According to r2SCAN+rVV10, trigonal SrMg2Bi2 in P-3m1 has a m*_DOS,e of 0.28 mₑ, a lightest principal electron mass of 0.18 mₑ, an electron effective mass in the heaviest direction of 0.41 mₑ, an energy separation to the next conduction band at the CBM of 0.37 eV, a DOS effective mass m_d* for holes of 0.96 mₑ and a lowest hole effective mass in any crystal direction of 0.42 mₑ.